First-principles data

PBEsol gives ScTi3C4 (Cmmm) a lattice constant a of 6.186 Å, a lattice constant b of 8.734 Å, a lattice constant c of 3.084 Å, a density of 4.716 g/cm³, a mean distance to the nearest neighbour of 2.159 Å and a shortest distance from Sc to its first shell of neighbours of 2.228 Å.
PBEsol gives Ca4NSbBr2 (I-4m2, no. 119) a lattice constant a of 5.803 Å, a lattice constant c of 12.33 Å, a density of 3.648 g/cm³, a mean distance to the nearest neighbour of 2.692 Å, a shortest distance from Br to its first shell of neighbours of 2.902 Å and a longest distance from Br to its first shell of neighbours of 3.156 Å.
PBEsol gives MoZrN2 (P-3m1, no. 164) (P-3m1-type order, 25% pairs of dissimilar atoms) a lattice constant a of 2.937 Å, a lattice constant c of 5.803 Å, a density of 8.241 g/cm³ and a mean distance to the nearest neighbour of 2.206 Å.
rev-vdW-DF2 gives WTaSe2Te2 (P-6m2, no. 187) a lattice constant a of 3.487 Å, a lattice constant c of 13.48 Å, a density of 9.101 g/cm³ and a mean distance to the nearest neighbour of 2.673 Å.
PBEsol predicts that Ge5Si (Imm2, no. 44) (-2% axial strain in the [100] direction) has a lattice constant a of 3.913 Å, a lattice constant b of 11.98 Å, a lattice constant c of 5.678 Å, a density of 4.883 g/cm³, a mean distance to the nearest neighbour of 2.415 Å and a shortest distance from Si to its first shell of neighbours of 2.401 Å.
In experiments on CsGeCl3 (Pm-3m), a = 5.475 Å (cubic, 448 K). In experiments on CsGeCl3 (hexagonal), the density is 3.15 g/cm³ (298 K). PBEsol gives cubic cesium germanium chloride (Pm-3m, no. 221) a lattice constant a of 5.202 Å, a density of 3.679 g/cm³ and a mean distance to the nearest neighbour of 2.817 Å.
r2SCAN gives Ga3Au (Pm-3n, no. 223) (at 2.5 gigapascals) a lattice constant a of 5.152 Å, a density of 9.862 g/cm³, a mean distance to the nearest neighbour of 2.652 Å, a shortest distance from Au to its first shell of neighbours of 2.880 Å, a longest distance from Au to its first shell of neighbours of 2.880 Å and a change in volume of -3.142 %.
PBEsol gives an isolated sheet of Sb2Se2Te a lattice constant a of 4.080 Å, a mean distance to the nearest neighbour of 2.893 Å and a height between the outermost atoms of 6.924 Å.
PBEsol predicts that SnMgPb3S5 (I4mm, no. 107) has a lattice constant a of 4.095 Å, a lattice constant c of 28.71 Å, a density of 6.380 g/cm³ and a mean distance to the nearest neighbour of 2.697 Å.
PBE gives SnGeSiN4 (Pm) (-2% biaxial strain in the (001) plane) a lattice constant a of 8.041 Å, a lattice constant b of 3.083 Å, a lattice constant c of 8.322 Å, a density of 5.030 g/cm³, a mean distance to the nearest neighbour of 1.818 Å and a shortest distance from Sn to its first shell of neighbours of 1.988 Å.
Experimentally, PbS (Fm-3m) has a = 5.94 Å (cubic) and a density of 7.6 g/cm³ (galena). PBE gives galena (lead sulfide) (Fm-3m, no. 225) a lattice constant a of 6.007 Å, a density of 7.330 g/cm³, a mean distance to the nearest neighbour of 3.004 Å, a shortest distance from S to its first shell of neighbours of 3.004 Å and a longest distance from S to its first shell of neighbours of 3.004 Å.
PBE gives PbMn2Sm2 (P4/mbm, no. 127) a lattice constant a of 7.583 Å and a lattice constant c of 4.138 Å.
PBE gives Al3InP4 (R3m, no. 160) a lattice constant a of 3.969 Å, a lattice constant c of 38.97 Å, a density of 2.995 g/cm³, a mean distance to the nearest neighbour of 2.399 Å, a shortest distance from In to its first shell of neighbours of 2.502 Å and a longest distance from In to its first shell of neighbours of 2.572 Å.
PBEsol predicts that GaIn3P2As2 (Amm2, no. 38) has a lattice constant a of 4.161 Å, a lattice constant b of 8.295 Å, a lattice constant c of 11.76 Å, a density of 5.122 g/cm³, a mean distance to the nearest neighbour of 2.495 Å and a shortest distance from P to its first shell of neighbours of 2.405 Å.
PBEsol gives GaInCu2O4 (P2/m, no. 10) a lattice constant a of 5.467 Å, a lattice constant b of 3.136 Å, a lattice constant c of 6.024 Å, a density of 6.350 g/cm³, a mean distance to the nearest neighbour of 1.892 Å and a β of the conventional cell of 108.0 °.
PBE predicts that VMnN2 (R-3m, no. 166) has a lattice constant a of 2.893 Å, a lattice constant c of 14.45 Å, a density of 6.368 g/cm³ and a mean distance to the nearest neighbour of 2.056 Å.